Q: What does HSE06+D3 give for Tl2S (P63/mmc)?
A: The ρ is 8.34 g/cm3 and the energy relative to the most stable decomposition products is 30 meV per atom.
When Tl2S (R-3) is measured, the density is 8 g/cm³ (288 to 298 K).

Q: What does DFT-r2SCAN give for tetragonal Pd4PtHgSe (No. 123)?
A: The ρ is 12.85 g/cm3, the energy relative to the most stable decomposition products is 31 meV per atom, the E_coh is 3.78 eV/atom and the total DOS at the Fermi energy is 0.39 per eV per atom.

Task: estimate the r²SCAN+rVV10 result for monoclinic Rb2MoSe4 (No. 11).
Answer: ρ 4.21 g/cm3 and E_coh 3.61 eV/atom

Task: estimate the DFT-r2SCAN result for hexagonal Ti2CSb (No. 194).
Answer: ρ 6.38 g/cm3, energy relative to the most stable decomposition products 8 meV per atom, E_coh 5.65 eV/atom and total DOS at the Fermi energy 0.64 per eV per atom